Calculated properties

With r2SCAN+rVV10, we obtain for a shorted metal-ferroelectric-metal structure of Pca2_1 Hf₀.₅Zr₀.₅O₂(001) with W(110) as top and bottom electrodes (8 cation planes thick, ordered alloy, bcc W strained to fit the film, abrupt single-domain model, polarization counted from cubic fluorite, polarized from bottom to top, with one added O atom between cation planes 3 and 4 from the bottom, one per 79 Å², neutral cell, planes counted from the interface that the polarization points away from) (remark: not checked against measurements) an energy shift of the bands in cation layer 1 upon defect formation (EF set to zero) of 0.01 eV, an energy shift of the bands in cation layer 2 upon defect formation (EF set to zero) of -0.04 eV, an energy shift of the bands in cation layer 3 upon defect formation (EF set to zero) of -0.06 eV, an energy shift of the bands in cation layer 4 upon defect formation (EF set to zero) of -0.07 eV, an energy shift of the bands in cation layer 5 upon defect formation (EF set to zero) of 0.00 eV and an energy shift of the bands in cation layer 6 upon defect formation (EF set to zero) of 0.01 eV.